DFT results

Crystal & Symmetry & Case & Method & Remark & Result \\
\hline
Li2ZnSiTe4 & No. 121 & - & PET-OMAD-S (machine-learned potential) & - & lowest optical phonon frequency at Γ (imaginary shown as negative) 52.40 cm⁻¹ \\
PbSi2CGe2 & No. 44 & - & PBEsol & - & mean atomic volume 21 Å³ per atom \\
TiTaMnIr & F-43m & - & AM05 & - & computed bandgap 0.0 eV \\
Sn2Si3 & Imm2 & - & r2SCAN+rVV10 & - & computed bandgap 0.0 eV \\
Mg2SeTe & P4/mmm & +1.12% shear strain between [100] and [001] & PBEsol & - & E(ε) − E(0) 0.309 meV atom⁻¹; shear stress τ 0.385 GPa \\
Hg2Zn & No. 164 & - & HSE06 & without LO-TO splitting & highest optical phonon frequency at Γ 142 cm⁻¹ \\
CuCd2 & Fm-3m & - & PBEsol & - & electronic DOS in a window of about ±0.4 eV centered on the Fermi energy 0.390 states/eV per atom; highest phonon frequency at q = 0 for the cell used in the calculation 183.8 cm⁻¹ \\
In2SiGeS6 & Cm & - & rVV10 & - & computed bandgap 1.1 eV \\
AlIn3Se4 & No. 221 & - & PBEsol & - & crystallographic density Dx 6.095 g/cc; mean NN distance 2.861 Å; lattice parameter along the a axis 5.721 Å; average nearest-neighbor distance at the 6-coordinate Se site 2.861 Å \\
PdGeSi & No. 107 & - & PET-OMat-S (machine-learned potential) & without LO-TO splitting & highest optical phonon frequency at Γ 245 cm⁻¹ \\
Tl2SnPbTe3 & No. 8 & - & LDA & doubtful: the gap is so narrow that the bands may be inverted & hole eff. mass (directional harmonic avg.) 0.141 m0 \\
NaAuF4 & No. 140 & - & DD-RSH-CAM & - & computed smallest valence-to-conduction band gap at the same k-point 8.422 eV \\
InAl2GaAs2Sb2 & Pm & +1.5% biaxial strain in the (010) plane, other dimensions held & GW (G₀W₀@r2SCAN) & - & computed smallest valence-to-conduction band gap at the same k-point 0.729 eV \\
KCa2Cd2As3 & No. 166 & - & LDA & - & mean atomic volume 27 Å³ per atom \\
NaAcSbH & No. 187 & - & PBEsol & - & mean atomic volume 23 Å³ per atom \\
La3PdAl3Si2 & P-62m & - & HSE03 & - & computed bandgap 0.0 eV \\
Zn3S2Se & No. 157 & - & r2SCAN & doubtful & phonon thermal conductivity along the c-axis at 300 K 17.27 W/m·K \\
Mn2CoZn & No. 99 & +1.5% biaxial strain in (100), no Poisson relaxation & r2SCAN & - & electronic DOS in a window of about ±0.2 eV centered on the Fermi energy 0.676 states/eV per atom; average band velocity magnitude at EF 2.915 10⁵ m/s; spin polarization P close to the Fermi level -46.36 %; maximum local spin moment 4.044 Bohr magnetons; E(ε) − E(0) 3.800 meV atom⁻¹; mean biaxial stress (tension positive) 2.694 GPa \\
In5GaSe3S3 & No. 156 & +0.75% (0001) biaxial strain & r2SCAN+D3(BJ) & - & strain perpendicular to the (0001) plane -0.568 % \\
VRu2Si & Fm-3m & at 10 GPa & SevenNet-0 (machine-learned potential) & not the ground state; without LO-TO splitting & highest optical phonon frequency at Γ 265 cm⁻¹ \\
GeSi3 & No. 148 & +1% (0001) biaxial strain & LDA & - & electronic DOS in a window of about ±0.2 eV centered on the Fermi energy 0.128 states/eV per atom \\
MgCN2 & I-42d & - & SCAN & doubtful: it includes the strain energy of another functional's geometry & total energy with respect to the P63/mmc structure 96.03 meV atom⁻¹ \\
HfVAl6 & P4/mmm & - & r2SCAN+SOC & - & computed bandgap 0.0 eV \\
In2PSb & No. 31 & - & r2SCAN & - & heat of formation -0.3 eV atom⁻¹ \\